Calculated properties

When tetragonal Bi2Cl2OTe (space group P-4m2) is calculated with PBE0@PBE, the calculated band gap is 1.85 eV. We ran DFT-PBE on tetragonal CsO6YZr2 (space group P4/mmm) and found that its calculated band gap is 2.58 eV. We ran DFT-PBEsol on W2MoO9 (space group Cmmm) (-3% biaxial strain in the (001) plane) and found that its calculated band gap is 0.25 eV. We ran WC on a sheet of PbSnS2 (-0.75% biaxial strain in its plane) and found that its calculated band gap is 1.30 eV.